DFT results

r2SCAN+rVV10 run on C12H18O2S (space group P-1) finished: electrons per atom (filled shells, C 2p) = 2.9, band centre from the valence band top (filled shells, C 2p) = -4.90 eV, electrons per atom (filled shells, H 1s) = 0.7, band centre from the valence band top (filled shells, H 1s) = -5.36 eV, electrons per atom (filled shells, O 2p) = 4.6, band centre from the valence band top (filled shells, O 2p) = -4.05 eV
DFT (r2SCAN) run on Sc3Ni2PdGa3 (space group P-62m) finished: elastic constant (C11) = 196 GPa, elastic constant (C12) = 82.6 GPa, elastic constant (C13) = 102 GPa, elastic constant (C33) = 132 GPa, elastic constant (C44) = 60.5 GPa
r2SCAN+rVV10 shifted to the HSE06 gap run on C12H13NO (space group P21) finished: onset of direct absorption at 1 per μm = 2.77 eV, calculated onset above band gap = 0.00 eV, onset of direct absorption at 10 per μm = 3.18 eV, direct absorption at 589 nm = 0.00 per μm, efficiency of an ideal solar cell 0.5 μm thick by direct absorption = 6.9 %
r2SCAN+rVV10 run on ordered W0.5Mo0.5Te2 (space group P-6m2) finished: mean electron effective mass = 0.55 m_e
DFT (r2SCAN) run on CaZn2Ge2 (space group C2/m) finished: colour CIELAB (L*) = 79, colour CIELAB (a*) = 1, colour CIELAB (b*) = -1, colour CIELAB (C*) = 1
DFT (r2SCAN) run on Sc2CuSe (space group Cmcm) finished: wavelength (dip in reflectance) = 420 nm, reflectance (dip in reflectance) = 28 %
DFT (r2SCAN) run on Sr2EuMoO6 (space group P21/c) finished: magnetisation = 0.57 T, spin polarisation at Fermi level = 100 %
DFT (r2SCAN) run on Cr2NiRh6 (space group C2/m) finished: nearest neighbours (Cr–Rh) = 2.58 Å, nearest neighbours (Ni–Rh) = 2.62 Å, nearest neighbours (Rh–Rh) = 2.64 Å
DFT (r2SCAN) run on hcp Pd (space group P63/mmc) finished: Curie temperature = 441 K, mean field temperature = 521 K, Curie Weiss temperature = 521 K, magnon bandwidth = 880 meV; vs experiment: Pd (fcc, Fm-3m): Curie-Weiss temperature = -228 K (from high-temperature Curie-Weiss fit)
DFT (r2SCAN) run on MgRh2In (space group Fm-3m) finished: electrons per atom (filled shells, Rh 4d) = 8.6, band centre from the Fermi level (filled shells, Rh 4d) = -1.97 eV, electrons per atom (filled shells, In 5s) = 1.2, band centre from the Fermi level (filled shells, In 5s) = -6.28 eV, electrons per atom (filled shells, In 5p) = 2.3, band centre from the Fermi level (filled shells, In 5p) = -3.23 eV
r2SCAN+rVV10 run on Ag2BiGeTe4 (space group I-42m) finished: width of hyperbolic range = 0.29 eV, mean interband ε2 from 800 to 2500 nm = 5.6
DFT (r2SCAN) run on Sc6SiS4 (space group Cmcm) finished: density = 3.45 g/cm³